Calculations on cadmium incorporated on the iridium sublattice (Cd_Ir) in A15 Cr3Ir (1 out of 8) with r²SCAN yield a near-Fermi-level density of states (DOS, window half-width ≈ 0.4 eV) of 1.228 states/eV per atom.
With LDA, we obtain for zinc-blende beryllium selenide in F-43m a calculated E_gap of 2.5 eV. In experiments on BeSe (F-43m), the band gap is 4.3 eV (adamantine, 300 K).
Calculations on monoclinic Cd5 S1 Se3 Te1 in Cm with LDA yield a calculated energy of the lowest unoccupied state relative to the highest occupied state of 0.000 eV.
Calculations on Sr2AlO4 in I4/mmm with HISS yield a calculated E_gap of 0.0 eV.
With r2SCAN+rVV10, we obtain for CuMoO4 in Cmcm a largest local spin magnetic moment μ_spin of 0.709 μ_B.
Calculations on a (001) slab of tetragonal Ge6 Mg1 Rh4 in I-42m (4.5 Å slab) with r2SCAN+SOC yield a work function Φ of 5.0 eV.
Calculations on a (101) slab of tetragonal Bi1 Ga2 Sn2 in I4/mmm (3.8 Å slab) with WC yield a work function Φ of 4.1 eV.
Calculations on orthorhombic Br2 K1 Li1 in Cmcm with mBEEF yield a reciprocal of the direction-averaged inverse hole effective mass of 1.467 m_0.
With SevenNet-l3i5 (machine-learned potential), we obtain for neutral antisite silicon on the manganese sublattice (Si_Mn) in tetragonal La1 Mn4 Si4 Y1 in P4/mmm (30-atom supercell, elemental reference states) a formation energy E_f of 0.6 eV.
Calculations on hexagonal Ba3 Ga1 In2 Mg3 in P-62m with r²SCAN yield a calculated E_gap of 0.0 eV.
Calculations on a (110) slab of Co1 Ir2 (thickness ≈ 9 Å, indexed as {100} in the underlying cubic cell, Rh substituted for the outermost Co) with HSE yield a calculated E_gap of 0.0 eV.
With HSE06+D3(BJ), we obtain for a sheet of SnTeS4 in Pmn21 (1 layer) an electron effective mass of 0.42 m_0.
With HSE12s, we obtain for Y3Co2Sn3 in C2/m a near-Fermi-level density of states (DOS, window half-width ≈ 0.2 eV) of 0.445 states/eV per atom.
With HLE17, we obtain for a neutral indium monovacancy (V_In) (site 1 of 2) in monoclinic In2 N4 Sc1 Y1 in P2/m (32-site supercell) a calculated largest energy gap near the Fermi level of 1.208 eV and a calculated energy of the lowest unoccupied state relative to the highest occupied state of 0.000 eV.
Calculations on KNbO3 in Amm2 with r²SCAN yield a unit-cell parameter a of 3.967 Å, a b of 5.715 Å and a unit-cell parameter c of 5.741 Å. In the lab, it shows a = 4.007 Å (perovskite, on the paper's own axes).
Calculations on a (110) slab of tetragonal Ag4 Au1 in I4/m (13.6 Å slab) with PET-MAD-S 1.6 (machine-learned potential) yield an E_surf of 1.1 J/m².
Calculations on Hf2Ta3Si4 in P21/c with HSE yield a near-Fermi-level density of states (DOS, window half-width ≈ 0.4 eV) of 0.275 states/eV per atom.
With rVV10, we obtain for trigonal Pb1 Se1 Te1 Zn1 in P3m1 a volume of 33 A^3/atom.
Calculations on rhombohedral Co1 Fe3 Si4 in R3 with AM05 yield a near-Fermi-level density of states (DOS, window half-width ≈ 0.4 eV) of 0.803 states/eV per atom, a spin polarisation of the electronic states near the Fermi level of -6.93 % and a largest local spin magnetic moment μ_spin of 0.503 μ_B.
Calculations on orthorhombic S1 Se1 W1 in Pnma with r2SCAN+D3(BJ) yield a unit-cell parameter a of 12.89 Å, a b of 3.231 Å and a unit-cell parameter c of 5.585 Å.
Calculations on a (110) slab of tetragonal Nb5 Ru3 in P4/mmm (6.7 Å slab) with GGA-PBEsol yield a near-Fermi-level density of states (DOS, window half-width ≈ 0.2 eV) of 1.004 states/eV per atom.
With r²SCAN, we obtain for a (110) slab of cubic Co1 Ga1 Ge1 in F-43m (11.8 Å slab) a mean nearest-neighbor separation of 2.392 Å, a distance between the top and bottom atomic planes of the slab of 9.851 Å and a minimum distance between any two atoms of 2.367 Å.
With LDA, we obtain for a (110) slab of monoclinic Mo3 Ta4 W4 in C2/m (8.9 Å slab) a near-Fermi-level density of states (DOS, window half-width ≈ 0.2 eV) of 0.794 states/eV per atom.
With HSE, we obtain for a (010) slab of monoclinic Cs2 F4 O2 W1 in C2/m (9.2 Å slab) a calculated direct gap E_g,dir of 4.082 eV.